Calculated properties

[r2SCAN] Fe2Co5 (C2/m), neutral Co vacancy, Co-rich: defect formation energy = 1.75 eV
[r²SCAN+rVV10] monoclinic Cu2ZnSnTe2Se2 (C2), neutral Te vacancy (V_Te), Te-rich: defect formation energy = 1.73 eV
[r2SCAN] orthorhombic Pt2Sn (Pnma), neutral Sn vacancy (V_Sn), Sn-rich: defect formation energy = 1.89 eV
[r²SCAN+rVV10] cubic Cd7ZnTe8 (F-43m), neutral Cd vacancy (V_Cd), Cd-rich: defect formation energy = 2.67 eV
[r²SCAN+U] orthorhombic CaPbTi2O6 (Amm2), neutral O vacancy (V_O), O-rich: defect formation energy = 5.17 eV
[r2SCAN] Hf2SiC (P63/mmc), neutral Si vacancy, Si-rich: defect formation energy = 2.07 eV
[r²SCAN+rVV10] tetragonal Hg2GeTe4 (I-4), neutral Ge vacancy (V_Ge), Ge-rich: defect formation energy = 1.85 eV
[r2SCAN] orthorhombic BaPtSn (Pnma), neutral Ba vacancy (V_Ba), Ba-rich: defect formation energy = 2.26 eV